DFT (PBE) gives trigonal KTlTiF6 (P3m1, #156) a density of 4.527 g/cm³, a mean distance to the nearest neighbour of 2.135 Å, a lattice constant a of 5.942 Å, a lattice constant c of 4.863 Å, a mean distance from K to its 12 nearest neighbours of 3.032 Å and a mean distance from Tl to its 12 nearest neighbours of 3.034 Å.
DFT (PBEsol) gives monoclinic Na5InSe2S2 (P21, #4) a density of 3.065 g/cm³, a mean distance to the nearest neighbour of 2.662 Å, a lattice constant a of 6.813 Å, a lattice constant b of 9.101 Å, a lattice constant c of 7.897 Å and a β of the conventional cell of 90.12 °.
DFT (PBE) predicts that rhombohedral Al3InSb3As (R3m, #160) has a density of 4.419 g/cm³, a mean distance to the nearest neighbour of 2.621 Å, a lattice constant a of 8.767 Å, a lattice constant c of 10.77 Å, a mean distance from Sb to its 4 nearest neighbours of 2.724 Å and a mean distance from As to its 4 nearest neighbours of 2.588 Å.
DFT (PBE) predicts that monoclinic Ga2ScAlO6 (Cm, #8) has a density of 4.569 g/cm³, a mean distance to the nearest neighbour of 1.892 Å, a lattice constant a of 12.52 Å, a lattice constant b of 3.099 Å, a lattice constant c of 5.920 Å and a β of the conventional cell of 103.4 °.
DFT (PBE) predicts that trigonal AlInI6O18 (P3, #143) has a density of 4.727 g/cm³, a mean distance to the nearest neighbour of 1.849 Å, a lattice constant a of 9.371 Å, a lattice constant c of 5.503 Å, a mean distance from Al to its 6 nearest neighbours of 1.927 Å and a mean distance from In to its 6 nearest neighbours of 2.185 Å.
DFT (PBE) predicts that monoclinic GaAl3B2AsP5 (Cm, #8) has a density of 3.111 g/cm³, a mean distance to the nearest neighbour of 2.162 Å, a lattice constant a of 13.81 Å, a lattice constant b of 3.652 Å, a lattice constant c of 8.806 Å and a β of the conventional cell of 105.0 °.
DFT (PBE) predicts that cubic ordered Al0.75Ga0.25Sb (P-43m, #215) has a density of 4.383 g/cm³, a mean distance to the nearest neighbour of 2.697 Å, a lattice constant a of 6.228 Å, a mean distance from Ga to its 4 nearest neighbours of 2.697 Å and a mean distance from Al to its 4 nearest neighbours of 2.697 Å.
DFT (PBE) predicts that Ti3VO8 (Cm) has a density of 3.718 g/cm³, a mean distance to the nearest neighbour of 1.846 Å, a lattice constant a of 12.20 Å, a lattice constant b of 3.745 Å, a lattice constant c of 6.594 Å and a β of the conventional cell of 107.0 °.
DFT (r2SCAN) gives triclinic NaLi3PbO4 (P-1, #2) a density of 5.255 g/cm³, a mean distance to the nearest neighbour of 1.987 Å, a lattice constant a of 5.559 Å, a lattice constant b of 6.250 Å, a lattice constant c of 6.373 Å and a mean distance from Na to its nearest neighbour of 2.270 Å.
DFT (PBEsol) predicts that monoclinic SnPbAl4O8 (Pm, #6) has a density of 4.717 g/cm³, a mean distance to the nearest neighbour of 1.828 Å, a lattice constant a of 5.072 Å, a lattice constant b of 8.405 Å, a lattice constant c of 5.239 Å and a β of the conventional cell of 117.7 °.
DFT (PBEsol) gives TiNbO4 (I-4m2) a density of 4.670 g/cm³, a mean distance to the nearest neighbour of 1.988 Å, a lattice constant a of 3.902 Å, a lattice constant c of 9.563 Å and a mean distance from Nb to its 6 nearest neighbours of 1.996 Å.
DFT (PBEsol) gives Sn7Si (P-43m) a density of 5.434 g/cm³, a mean distance to the nearest neighbour of 2.711 Å, a lattice constant a of 6.403 Å, a mean distance from Si to its 4 nearest neighbours of 2.648 Å and a mean distance from Sn to its 4 nearest neighbours of 2.792 Å.